First-principles data

r²SCAN gives V substituting for Ti (site 1 of 2) in Ba4Ti3O10 in Fmm2 (1 in 6) a net spin moment of the cell of 1 μB and a largest spin moment on one atom of 0.823 μB. HSE06 predicts that NaLiTa2S4 in P-3m1 has a calculated band gap of 1.07 eV. PBEsol gives V2WFe4Ga in Pmmm a calculated band gap of 0.00 eV. LDA gives a (001) film of Cr2TeO6 (about 9 Å thick) an electron affinity of 6.33 eV. r2SCAN+SOC predicts that TaTi7N4 in Immm (near pair) has a density of states within about 0.4 eV of the Fermi level of 0.459 states/eV per atom. PBEsol gives a Sr2YSbO6(11-20) slab in R-3 (t_film = 11.7 Å) an ionization energy of 5.75 eV. r²SCAN predicts that a Cr substitutional on Zn (CrZn) (site 1 of 2) in 4H-zinc sulfide in P63mc (1 out of 16) has a lattice constant a of 3.809 Å, a lattice constant c of 12.53 Å, a mean distance from the doped site to its 4 nearest neighbours of 2.381 Å and a change in volume per atom of 0.516 %. r2SCAN+D3(BJ) gives a CrB-type YGe(1 1 0) slab (t_film = 7.9 Å) a work function of 2.33 eV.